| Compound | Symmetry | System | Method | Remark | Heat of formation [eV atom⁻¹] | experimental value |
|---|---|---|---|---|---|---|
| tetragonal SrZrO₃ | P4/mbm | - | WC | doubtful: it includes the strain energy of another functional's geometry | -3.5 | SrZrO3 (Pnma): formation enthalpy -1767.3 kJ/mol (298 K) |
| Y2HfTiO7 | Cm | - | AM05 | doubtful: it includes the strain energy of another functional's geometry | -3.5 | - |
| hexagonal SrTaTe₃ | P6₃/mmc | - | DFT (PBEsol) | - | -0.7 | - |
| tetragonal Sr₂NbTiO₆ | P4/mmm | - | r2SCAN meta-GGA | doubtful: it includes the strain energy of another functional's geometry | -3.3 | - |
| MgZn2O3 | P3m1 | P3m1 order with 17% unlike pairs | r2SCAN meta-GGA | doubtful: it includes the strain energy of another functional's geometry | -2.1 | - |
| BaSrHfNbO6 | Pmmm | - | SevenNet-0 (machine-learned potential) | - | -3.1 | - |
| trigonal CaGeCO | P3m1 | - | DFT (PBE) | - | 0.0 | - |
| tetragonal Sr₂ZrTiO₆ | P4/mmm | - | DFT-LDA | - | -3.6 | - |
| tetragonal HfO₂ | I4₁/amd | - | DFT (PBEsol) | - | -3.3 | HfO2 (phase not stated): formation enthalpy -271 kcal/mol (298 K) |
| trigonal InGa₃Se₃S | P3m1 | - | revPBE+D3(BJ) | doubtful: it includes the strain energy of another functional's geometry | -0.6 | - |
| trigonal W₃MoS₆Se₂ | P3m1 | - | MACE-MPA-0 (machine-learned potential) | doubtful: it includes the strain energy of another functional's geometry | -0.7 | - |
| Ta5TiC2N4 | Cm | - | PET-OMat-S (machine-learned potential) | - | -0.9 | - |
| hexagonal ordered MoS₁.₅Se₀.₅ | P6̄m2 | - | optB88-vdW | - | -1.0 | - |
| InAlAsSb | R3m | - | DFT (PBE) | - | -0.2 | - |
| orthorhombic Sc₅Fe₂In₄ | Pbam | - | DFT (PBE) | - | -0.3 | - |
| SnGeO2 | Cm | - | DFT-LDA | doubtful: it includes the strain energy of another functional's geometry | -1.3 | - |